First-principles data

cubic Au (space group No. 225), interstitial N at the dislocation whose line lies at 60° to its 1/2⟨110⟩ Burgers vector, Burgers vector 1/2⟨110⟩, line along ⟨110⟩, glide plane (111), one defect per 8.7 Å of line
functional: DFT (PBEsol)
remark: the same calculation in r2SCAN missed its lab check in other metals
Eb to the dislocation, positive if attractive: 0.46 eV

B4 ZnO, Va_O–Ag_Zn, net spin 0 μB at charge +1 and 1 μB at charge 0
functional: HSE06 hybrid DFT
remark: one charge is never the lowest (negative U); such barriers missed their lab check, and real ones can be far lower
classical hole capture barrier at charge 0 from the configuration coordinate diagram: 0.20 eV

amorphous SiO2 (4.1 F nm⁻²), etch step (*O)SiF3 + Cl(g) → *O• + SiClF3(g) (Cl• breaking the last Si-O back bond, from the Si side; once the site has reacted with 1 HF), at a site where one Si atom starts bonded to F at 1.56, F at 1.56, F at 1.57, O at 1.60 Å, 1.45 nm² cell
functional: transition-state theory on r2SCAN+rVV10
remark: this method missed its lab check on barriers; one patch of a glass that a learned potential made; one site of one small amorphous model; semilocal DFT tends to lower or remove radicals' barriers; the products lie above the transition state; the surface is metastable, as it has a lower form; without the halogen atom's spin-orbit coupling
log10 of the gas-surface reaction rate per open site in s⁻¹ at 1 Torr and 25 °C, gas phase as the initial state: -9.5
log10 of the gas-surface reaction rate per open site in s⁻¹ at 1 Torr and 250 °C, gas phase as the initial state: -3.8
log10 of the gas-surface reaction rate per open site in s⁻¹ at 1 Torr and 600 °C, gas phase as the initial state: -0.7

In2O3 with an amorphous structure, O atom (bonded to 4 In; 3.08 Å from the defect) at an O vacancy holding one H (charge +1; as H on metal; the missing O was bonded to 4 In; nearest metals In at 1.9 Å, In at 2.2 Å, In at 2.2 Å, In at 2.7 Å and In at 3.4 Å)
functional: HSE06 on r2SCAN geometries
remark: such values missed their lab check; a learned potential made the glass
nuclear quadrupole coupling constant C_Q of ¹⁷O: 3.03 MHz

β-ZrF4(100) surface, ligand transfer F* + B(CH3)3 → CH3* + BF(CH3)2, which hands CH3 to a top Zr atom (originally bonded to 6 F), 1.54 nm² cell
functional: r2SCAN+rVV10
net Bader charge on the reacting Zr atom at the saddle point: 2.77 e
net Bader charge on the reacting F atom at the saddle point: -0.83 e
net Bader charge on the reacting B atom at the saddle point: 2.11 e
net Bader charge on the reacting C atom at the saddle point: -0.51 e

the aqueous oxidation of the Si-Si bond of SiH(OH)-SiH2 in the ring SiH(OH)(SiH2)5 (a cluster model of amorphous silicon) by HO2⁻, 3 further explicit waters, etchant at 1 mol/L, multistep oxidation
functional: ωB97M-V/SMD//B3LYP-D4
remark: this method missed its lab check
Δ‡G at 25 °C (greatest increase from the reactants or any preceding local minimum): 31.0 kJ mol⁻¹
common logarithm of the transition-state theory (TST) rate per bond per second in 1 molar etchant at 25 °C: 7.4
base-10 logarithm of the second-order rate constant per bond in L/(mol·s) from the Eyring equation at 25 °C and infinite dilution: 9.4

bare Al(111), Cl atom (bonded to 2 Al of the surface; one of 2 alike) of the adsorbed product of the step WCl4* → WCl3* + Cl* (earlier: WCl5 dissociates at its bond to Cl), coverage 0.91 per nm²
functional: RPBE ΔSCF on r2SCAN+rVV10 geometries
remark: its lab check passed, but had no case like this; the product may have lower forms
BE(Cl 2p3/2) relative to the Fermi edge with single-line experimental calibration: 199.08 eV

cubic MgZn3Se4 (space group No. 215), W_i defect, an ordered alloy
functional: DD-RSH-CAM
remark: a lower state may be missing; this method missed its lab check on levels
emission FWHM at room temperature for electron capture in charge state +3: 0.29 eV

gaseous NbCl3, name: niobium trichloride
functional: binary-encounter-Bethe (BEB) theory on G0W0 levels//ωB97X-D3(BJ)
remark: not checked against measurements
total electron impact ionisation cross-section at 70 eV: 15.2 Å²
total electron impact ionisation cross-section at 100 eV: 14.5 Å²
total electron impact ionisation cross-section at 200 eV: 11.2 Å²
total electron impact ionisation cross-section at 500 eV: 6.43 Å²
total electron impact ionisation cross-section at 1000 eV: 3.86 Å²

V_O + S near the interface of m-HfO2(001) on amorphous SiO2, 0.2 Å into the monoclinic HfO2 from interface 1
functional: HSE06 hybrid DFT
remark: one site in one model; the defect moves or rebonds away from this site; not checked against measurements
binding energy (positive if bound) relative to a free S atom (Fermi level at mid-gap of monoclinic HfO2): 1.53 eV

amorphous In-Zn oxide (In:Zn = 5:1), O atom (neighbours Zn at 1.99 Å (which has 4 O), In at 2.10 Å (5 O), In at 2.20 Å (5 O), In at 2.38 Å (5 O); 3.97 Å from the defect) at an O vacancy (charge +2; the missing O was bonded to 4 In; nearest metals In at 2.2 Å, In at 2.2 Å, In at 2.4 Å, In at 2.4 Å and In at 3.0 Å)
functional: LAK on r2SCAN geometries
remark: such values missed their lab check; a learned potential made the glass
nuclear quadrupole coupling constant C_Q of ¹⁷O: -1.71 MHz
electric field gradient asymmetry parameter: 0.06

Si3N4(0001) (beta phase) with surface concentrations of 6.0 × 10¹⁴ F/cm² and 6.0 × 10¹⁴ NH/cm², ligand transfer F* + Ga(NMe2)3 → NMe2* + GaF(NMe2)2, which hands NMe2 to a top Si atom (originally bonded to 3 N and 1 F), 1.50 nm² cell
functional: transition-state theory on r2SCAN+rVV10
remark: this method missed its lab check on barriers
log10 of the rate constant (s⁻¹) from the adsorbed state at 150 °C: -1.9
log10 of the rate constant (s⁻¹) from the adsorbed state at 250 °C: 0.5
log10 of the rate constant (s⁻¹) from the adsorbed state at 350 °C: 2.2

reaction Ir(hfac)(CO)2* + O* → Ir(CF3C(O)CC(CF3)O)(CO)2* + OH* on Ir(211) precovered with 5.5 O per nm², 1.82 nm² cell, hfac: hexafluoroacetylacetonate
functional: harmonic transition-state theory on RPBE//rev-vdW-DF2
remark: the layer rearranges into a higher form than its reference, and a lower one may exist; the search may have missed a lower arrangement of the layer; may be too fast, as any rise to the separated fragments isn't counted
common logarithm of the rate constant of the forward reaction in s⁻¹ per site, at 200 °C and unit coverages: 6.6
common logarithm of the rate constant of the forward reaction in s⁻¹ per site, at 300 °C and unit coverages: 7.7
common logarithm of the rate constant of the forward reaction in s⁻¹ per site, at 400 °C and unit coverages: 8.6

bixbyite-phase Y2O3(111) after hydroxylation, with 3.1 OH/nm² in bridging positions, surface Y atom (bonded to 6 O, and to O of the adsorbate; 1.2 Å below the adsorbate-free surface's top heavy atom) beside reacted MoO2Cl2 (split into ClMoO2 (on O and Y) and Cl (on Y)), coverage 0.52 per nm²
functional: r2SCAN ΔSCF on r2SCAN+rVV10 geometries
remark: its lab check passed, but had no case like this; its calibration, in a metal, may not carry over; other products may be lower; less sure for a transition metal in a compound
Y 3d5/2 BE (vs. E_vac of the adsorbate-free surface, one-point calibration to experiment): 160.33 eV

gaseous Ir(PH2)(CO)2
functional: ωB97X-D3(BJ)
magnitude of the dipole moment: 1.58 D

pristine RuAl(110), ordered monolayer of the amine C18H39N (R-NH2 → RNH2*, R = octadecyl), 3.19 molecules per nm², 2 per cell
functional: rev-vdW-DF2
remark: this kind of calculation missed its lab check; r2SCAN+rVV10's magnetism here may be an artefact; such changes were mostly too negative
work function shift relative to the uncoated surface: -2.32 eV